DFT results

rhombohedral Zr2Nb2C3 (R-3m), neutral Nb(Zr), 28-site supercell, all Δμ = 0 relative to the elemental phases
functional: r2SCAN+SOC
energy of formation: 0.34 eV

orthorhombic Ca2AgN (Cmcm), neutral B(i), 32-site supercell, all Δμ = 0 relative to the elemental phases
functional: DFT-HSE06
remark: doubtful: it includes the strain energy of another functional's geometry
energy of formation: 0.55 eV

rhombohedral In3Ga3Al2As8 (R3m), neutral In(Ga) (site 1 of 3), 64-site supercell, all Δμ = 0 relative to the elemental phases
functional: r2SCAN+D3(BJ)-ATM
energy of formation: 0.13 eV

cubic LiRh4GaO8 (F-43m), neutral Ga(Rh), 56-site supercell, all Δμ = 0 relative to the elemental phases
functional: DFT-PBEsol
energy of formation: -3.20 eV

rhombohedral HgZn6S5Se2 (R3m), neutral Se(S) (site 2 of 5), 42-site supercell, all Δμ = 0 relative to the elemental phases
functional: DFT-r2SCAN
energy of formation: 0.29 eV

InGa5AlAs7 (R3m), neutral As vacancy (site 4 of 7), 42-atom cell, from the pure elements
functional: DFT-r2SCAN
remark: doubtful: the cells may differ in a second way, such as a distortion that only some of them made, so their differences needn't come from the stated change
energy of formation: 3.55 eV

SrNb6Sn6 (P6/mmm), neutral Nb-on-Sn antisite (site 3 of 3), 26-atom cell, from the pure elements
functional: DFT (LDA)
remark: doubtful: it includes the strain energy of another functional's geometry
energy of formation: 2.44 eV

PtPdCu6 (P4/mmm), neutral Cu-on-Pd antisite, 32-atom cell, from the pure elements
functional: DFT-HSE06
remark: doubtful: it includes the strain energy of another functional's geometry
energy of formation: 0.47 eV

hexagonal Zr5Pb3Sb (P63/mcm), neutral V(Zr) (7-fold site), 36-site supercell, all Δμ = 0 relative to the elemental phases
functional: DFT-HSE06
remark: doubtful: it includes the strain energy of another functional's geometry
energy of formation: 2.02 eV

orthorhombic ordered Si0.5Ge0.375Sn0.125 (Amm2), neutral V(Si) (next to 2 Ge, 1 Si and 1 Sn), 32-site supercell, all Δμ = 0 relative to the elemental phases
functional: PET-MAD-S 1.6 (machine-learned potential)
energy of formation: 1.77 eV

orthorhombic Mo3Rh5 (Amm2), neutral Rh(Mo) (site 3 of 3), Rh-rich case, periodic cell with 32 atoms
functional: DFT-HSE06
remark: doubtful: it includes the strain energy of another functional's geometry
energy of formation: -0.42 eV

TiTa5Nb2 (I4/mmm), neutral Nb-on-Ta antisite (next to 8 Ta), 32-atom cell, from the pure elements
functional: PET-OMat-S (machine-learned potential)
energy of formation: -0.01 eV

tetragonal Mg12In3Bi (P4/mmm), neutral V(Mg) (site 1 of 5), 32-site supercell, all Δμ = 0 relative to the elemental phases
functional: DFT-r2SCAN
energy of formation: 0.86 eV

TaWMoP3 (Pmm2), neutral W vacancy (site 1 of 2), 48-atom cell, from the pure elements
functional: SOGGA
remark: doubtful: it includes the strain energy of another functional's geometry
energy of formation: 1.94 eV

orthorhombic MgInBi (Pnma), neutral In(Bi), 24-site supercell, all Δμ = 0 relative to the elemental phases
functional: DFT-r2SCAN
energy of formation: 0.51 eV

tetragonal YCu2Sb2S2O4 (I4/mmm), neutral Sb(Cu), 44-site supercell, all Δμ = 0 relative to the elemental phases
functional: HSE06+D3(BJ)
remark: doubtful: it includes the strain energy of another functional's geometry
energy of formation: 0.45 eV

Ba6Mg7 (R-3m), neutral Ba vacancy (15-fold site), 26-atom cell, Mg-rich
functional: PET-OMat-S (machine-learned potential)
energy of formation: 0.70 eV

rhombohedral TlCoB2O6 (R-3), neutral Co(B), 30-site supercell, all Δμ = 0 relative to the elemental phases
functional: r2SCAN+rVV10
remark: doubtful: it includes the strain energy of another functional's geometry
energy of formation: 3.60 eV

triclinic Ga4Al2PAs5 (P1), neutral P(Al) (site 1 of 2), 24-site supercell, all Δμ = 0 relative to the elemental phases
functional: PBEsol+D3(BJ)
remark: doubtful: it includes the strain energy of another functional's geometry
energy of formation: 2.53 eV

tetragonal BaCu2GaSe4 (I-42m), neutral Ga(Se), 32-site supercell, all Δμ = 0 relative to the elemental phases
functional: r2SCAN+D3(BJ)-ATM
energy of formation: 1.95 eV

orthorhombic ZnSiO3 (Pnma), neutral V(Si), 40-site supercell, all Δμ = 0 relative to the elemental phases
functional: SCAN+rVV10
remark: doubtful: it includes the strain energy of another functional's geometry
energy of formation: 12.86 eV

cubic Fe2AlGe (Pm-3m), neutral Al(Ge) (site 2 of 2), 32-site supercell, all Δμ = 0 relative to the elemental phases
functional: SevenNet-l3i5 (machine-learned potential)
energy of formation: -0.51 eV

triclinic In4Al3P4As3 (P1), neutral P(Al) (next to 4 P), 28-site supercell, all Δμ = 0 relative to the elemental phases
functional: rMS-RPBEl
remark: doubtful: it includes the strain energy of another functional's geometry
energy of formation: 3.19 eV

rhombohedral In7PAs4Sb2 (R3m), neutral In(As) (site 4 of 4), 42-site supercell, all Δμ = 0 relative to the elemental phases
functional: r2SCAN+SOC
remark: doubtful: it includes the strain energy of another functional's geometry
energy of formation: 2.31 eV

cubic Li2CaGe (Fm-3m), neutral Li(i), 64-site supercell, all Δμ = 0 relative to the elemental phases
functional: optB86b-vdW
remark: doubtful: it includes the strain energy of another functional's geometry
energy of formation: 2.57 eV

tetragonal SrMg2N2 (P4mm), neutral N(i), 30-site supercell, all Δμ = 0 relative to the elemental phases
functional: DFT-r2SCAN
energy of formation: 0.68 eV

orthorhombic InGa2AlAs4 (Pmm2), neutral V(As) (next to 2 Al and 2 In), 32-site supercell, all Δμ = 0 relative to the elemental phases
functional: DFT (LDA)
remark: doubtful: it includes the strain energy of another functional's geometry
energy of formation: 3.01 eV

hexagonal UPdSn (P63/mmc), neutral V(Pd), 36-site supercell, all Δμ = 0 relative to the elemental phases
functional: DFT-PBEsol
energy of formation: 1.86 eV

Ca4MgGa3 (P4/mmm), neutral Ga vacancy (site 2 of 3), 32-atom cell, from the pure elements
functional: r2SCAN+SOC
energy of formation: 1.65 eV

Zr2Br5Cl (Amm2), neutral Cl vacancy, 32-atom cell, from the pure elements
functional: rVV10
energy of formation: 4.27 eV

monoclinic Zn6S3Se2Te (Cm), neutral V(S) (site 1 of 3), 36-site supercell, all Δμ = 0 relative to the elemental phases
functional: GAM
remark: doubtful: it includes the strain energy of another functional's geometry
energy of formation: 3.03 eV

orthorhombic Rb2Ni3S4 (Fmmm), neutral S(Ni) (site 2 of 2), 36-site supercell, all Δμ = 0 relative to the elemental phases
functional: r2SCAN+rVV10
energy of formation: 2.28 eV